Calculations on tetragonal LaInS2 (I4_1/amd) with optB86b-vdW yield a net magnetization of 0.00 μB per atom.

With r²SCAN+rVV10, we obtain for TiS3 (P21/m) a net magnetization of 0.00 μB per atom.